Computed values

monolayer PtSe2 on monolayer SnS2 in antiparallel AbC AcB stacking (site letters run upward, cations lowercase and anions uppercase, layers constrained to equal in-plane lattice constants) was studied in optB86b-vdW (remark: not checked against measurements; sensitive to the choice of valence shells), where its spacing of the atomic planes bounding the van der Waals gap equals 2.939 angstrom.

a stack of Al2O3 on As-terminated GaAs(001) (interface 1, the upper As-terminated (001) face of GaAs against Al2O3) was studied in HSE06 (remark: one small model of the interface; this method missed its lab check), where its valence band offset, E_VBM(GaAs) − E_VBM(a-Al2O3) equals 3.99 eV and its conduction band offset (CBO) of amorphous Al2O3 relative to GaAs, positive if the amorphous Al2O3 CBM is higher equals 0.20 eV.

The reaction Si-N + H2O → Si-OH + H-N of one molecule with one Si-N bond in amorphous Hf2Si2O5N2 network (one bond picked for low TS energy, r = 1.69 Å, attacked Si coordination: 3 O + 1 N, leaving N coordination: 1 Si + 3 Hf (95°, 97°, 138° to the bond)) was studied in r2SCAN on r2SCAN+rVV10 geometries (remark: barely checked against measurements; a learned potential made the glass; other bonds change too; probably about 0.2 eV too low, to judge by coupled cluster on molecules; the search is unsure in glasses with a metal; the attacked bond doesn't fully break), where its E_TS (vs. free gas + empty glass) equals 0.30 eV.

The reaction Ru(PhEt)(Et-chd) → Ru(PhEt)* + Et-chd* (Ru(PhEt)(Et-chd) = (1-ethyl-1,4-cyclohexadiene)(ethylbenzene)ruthenium) at a full inhibitor layer of butylphosphonic acid (bound by BuPO3H2 → PC4H10O3* + ½ H2; 5.7 per nm²), less one molecule per cell, on Ru (0001), bare (in-plane cell area 1.57 nm², pressure of the gas 10 Pa) was studied in transition-state theory on optB88-vdW//r2SCAN+rVV10 (remark: not checked against measurements; from a constrained structure, not a true saddle; its electronic state is in doubt; the inhibitors move aside, over an unknown barrier; the reference layer relaxed to a lower form; with estimated vibrations), where its log k (base 10, k in s⁻¹) for the surface reaction from the adsorbed state at 250 °C equals -61.8.